Calculated properties

Compound	System	Functional	Remark	Initial-state In 1s binding energy relative to the average for indium in the defect-free film [eV]	Initial-state contribution to the In 1s binding energy shift, referenced to the same atom with no defect present [eV]
low-density non-crystalline InGaZnO₄ (mass density 5.24 g/cm³)	In atom (bonded to 5 O; 3.97 Å from the defect) at an O vacancy holding one H (charge -1; as H on metal; the missing O was bonded to 2 In and 2 Zn; nearest metals Zn at 2.1 Å, In at 2.2 Å, In at 2.3 Å, Zn at 2.3 Å and Ga at 3.4 Å)	r2SCAN	not checked against measurements; a learned potential made the glass; it may ionize in a larger cell; metals trap two of the electrons, and in HSE06 such forms are almost never as stable as charge +1; without the cell's charged background, about 0.2 eV higher per unit of positive charge; with the core hole its sign may differ	0.21	-0.14